{"formula": "SrHg₂InBi", "sg": "C2/m", "xc": "rMGGAC", "theoretical band-gap energy [eV]": 0.0}
{"formula": "Rb₂PoCl₆(101)", "sg": "I4/m", "case": "film thickness 6.0 Å", "xc": "HSEsol", "E_vac − E_VBM [eV]": 7.5}
{"formula": "Li₂BaSrSb₂", "sg": "P-3m1", "xc": "LDA", "remark": "doubtful", "mean high-frequency relative permittivity": 10.64, "long-wavelength index of refraction (isotropic average)": 3.262}
{"formula": "FePt₅Zn₄(110)", "sg": "P4/mmm", "case": "film thickness 6.0 Å", "xc": "r2SCAN+rVV10", "magnetization M [Bohr magnetons per atom]": 0.4}